{"formula": "Ti5Se4", "sg": "I4/m", "xc": "DFT-r2SCAN", "volume [Å³ per atom]": 18.5}